According to r²SCAN+rVV10, the InP(110) surface carrying 2.7 adsorbed iodine atoms per nm², with no adsorbates beforehand (A = 1.47 nm² per surface cell) (remark: a rebuilt layer, which a real surface needn't reach; from a provisional projection) has a mean ICOHP of the intact back bonds to P before the modification (surface In bonded to 1 I of the added atoms) of -4.62 eV and a mean ICOHP of the intact back bonds to P after the modification (surface In bonded to 1 I of the added atoms) of -4.57 eV.